Computed values

[LDA] TiZr2N3 (Immm), (001)-oriented surface, 18.9 Å thick film: work function = 3.23 eV
[PBE] Ag2BaAs2 (I4/mmm), (100)-oriented surface, 6.7 Å thick film: density of states within about 0.2 eV of the Fermi level = 0.424 states/eV per atom
[GFN1-xTB (tight binding)] SnSi5 (P21/m): volume = 23.3 Å³/atom
[PBEsol] Pd2CaSi2 (Fmmm): density of states within about 0.4 eV of the Fermi level = 0.509 states/eV per atom
[PBE] fluorite cerium dioxide, nitrogen on the oxygen site (N_O), doped with 12.5% nitrogen: net spin moment of the cell = 1 μB
[PBE+D3(BJ)] Bi2Sb2STe3Se2 (Pm): density = 6.894 g/cm³, mean distance to the nearest neighbour = 2.870 Å, lattice constant a = 7.250 Å, lattice constant b = 4.176 Å, lattice constant c = 10.15 Å, β of the conventional cell = 104.6 °
[PW91] RuMo (P-6m2), (11-20)-oriented surface, 9.6 Å thick film: work function = 4.29 eV
[PBEsol] TiGe2O6 (C2), (001)-oriented surface, 17.3 Å thick film: electron affinity = 4.26 eV
[PBEsol] AlGaZn (R-3m), (0001)-oriented surface, 6.9 Å thick film (remark: doubtful): density of states within about 0.2 eV of the Fermi level = 0.321 states/eV per atom
[PBE] ScGaO3 (C2/m), (100)-oriented surface, 12.7 Å thick film: electron affinity = 3.04 eV
[PBEsol] GeZnSnO4 (Imma): mean electron mass = 0.97 m_e
[r2SCAN+rVV10] GeBiSbTe4 (R3m), sheet, 2 layers (remark: doubtful): ionization energy = 5.32 eV
[r2SCAN] zinc-blende gallium antimonide (F-43m), (110)-oriented surface, 4.4 Å thick film: mean distance to the nearest neighbour = 2.608 Å, distance between the film's outermost nuclei = 2.743 Å, shortest distance between two atoms = 2.608 Å
[LDA] cubic copper diselenide, (001)-oriented surface, 6.1 Å thick film: work function = 5.35 eV
[optB88-vdW] Al2NiRh (P4/mmm), (110)-oriented surface, 6.2 Å thick film (remark: doubtful: it includes the strain energy of another functional's geometry): surface energy = 1.78 J/m2
[LDA] PdCoSi2 (P21), (001)-oriented surface, 9.2 Å thick film: density of states within about 0.2 eV of the Fermi level = 0.562 states/eV per atom